First-principles data

SnSi9 (Cm), P substituting for Si (site 1 of 5), 1 in 27 | GGA-PBEsol | substitution energy E_sub 0.2 eV